First-principles data

With PBEsol (partly with r2SCAN force constants) + T-matrix and Boltzmann transport, we obtain for a vacancy on Zn's site in wurtzite zinc(II) oxide (charge -2, no free-carrier scattering, 1e20 defects/cm³, averaged over directions) (remark: the same calculation in r2SCAN missed its lab check on dopants that give free carriers; the defect's scattering is probably a little low; a lower structure may have been missed; this charge state may not be the stable one; rough, as an atom is too loosely held to be harmonic) a lattice thermal conductivity reduction at room temperature of 54 % and a defect contribution to the thermal resistivity at room temperature of 25 m K/kW.

Calculations on O_{C} in diamond (carbon) (charge -2, no free-carrier scattering, 1e20 defects/cm³) with r2SCAN + T-matrix and Boltzmann transport (remark: this method missed its lab check on dopants that give free carriers) yield a lattice thermal conductivity reduction at room temperature of 72 % and a defect contribution to the thermal resistivity at room temperature of 1.1 m K/kW.